## Y2Cu2Ge3 in No. 63
r²SCAN+rVV10 results
modulus of elasticity in shear: 71 GPa
Young's modulus: 174 GPa

## Sr2LuRuO6 double perovskite
DFT-r2SCAN results
modulus of elasticity in shear: 79 GPa
Young's modulus: 202 GPa

## CsHg2Br5 in No. 11
r²SCAN+rVV10 results
modulus of elasticity in shear: 6 GPa
Young's modulus: 17 GPa

## In2Te in P-3m1
r²SCAN+rVV10 results
modulus of elasticity in shear: 18 GPa
Young's modulus: 45 GPa